Calculated properties

| crystal | case | theory | remark | result |
|---|---|---|---|---|
| tetragonal hafnium oxide | interstitial iron atom, with the pure elements as reservoirs | HSE06 | a lower state may be missing; a hybrid suits this metal reservoir poorly; not checked against measurements | formation energy with the Fermi level at midgap 2.21 eV; q minimizing the formation energy E_f(q) at E_F = E_g/2 above the VBM 2 e; formation energy (charge +3, Fermi level at VBM) -6.69 eV; formation energy (charge +2, Fermi level at VBM) -4.11 eV; formation energy (charge +1, Fermi level at VBM) -0.59 eV; formation energy (charge 0, Fermi level at VBM) 4.88 eV |
| gaseous RhClBr⁻ | triplet, anion of: bromochlororhodium | ωB97X-D3(BJ) | - | ZPE 0.041 eV |